Computed values

[rev-vdW-DF2] VSn2Se6 in C2/m, +3% uniaxial strain along [010]: near-Fermi-level density of states (DOS, window half-width ≈ 0.2 eV) = 0.595 states/eV per atom, spin polarization near the Fermi level = 50.83 %, largest local magnetic moment (spin contribution) = 0.987 Bohr magnetons, elastic strain energy = 4.010 meV per atom, uniaxial stress (tension positive) = 1.683 GPa
[r2SCAN meta-GGA] Sc4RuCo in P4/mmm: near-Fermi-level density of states (DOS, window half-width ≈ 0.2 eV) = 0.406 states/eV per atom, spin polarization near the Fermi level = 49.52 %, largest local magnetic moment (spin contribution) = 1.303 Bohr magnetons
[GGA-PBEsol] Mn4PdAl5 in P4/mmm, #123: near-Fermi-level density of states (DOS, window half-width ≈ 0.2 eV) = 0.521 states/eV per atom, spin polarization near the Fermi level = -40.00 %, largest local magnetic moment (spin contribution) = 2.199 Bohr magnetons, magnetocrystalline anisotropy energy E_MCA (positive favors an easy axis) = 0.130 meV per atom, MAE density (easy axis if positive) = 1.610 MJ/m³, element-resolved orbital moment for the most magnetic element = 0.031 Bohr magnetons
[GGA-PBEsol] Ti3Co3Si2Ge in P-6, #174: near-Fermi-level density of states (DOS, window half-width ≈ 0.2 eV) = 0.765 states/eV per atom
[SCAN+rVV10] Y2AuCd in Fm-3m, #225: near-Fermi-level density of states (DOS, window half-width ≈ 0.2 eV) = 0.571 states/eV per atom, Fermi velocity averaged over the Fermi surface = 5.308 10⁵ m/s
[r2SCAN meta-GGA] FeGaSi in C2/m, #12: near-Fermi-level density of states (DOS, window half-width ≈ 0.2 eV) = 0.539 states/eV per atom, spin polarization near the Fermi level = -31.73 %, largest local magnetic moment (spin contribution) = 0.773 Bohr magnetons
[r2SCAN meta-GGA] CoPt7 in Fm-3m, #225 (remark: doubtful): near-Fermi-level density of states (DOS, window half-width ≈ 0.2 eV) = 0.970 states/eV per atom
[GGA-PBEsol] TiNiAl6 in C2/m, #12, P = 5 GPa: near-Fermi-level density of states (DOS, window half-width ≈ 0.2 eV) = 0.418 states/eV per atom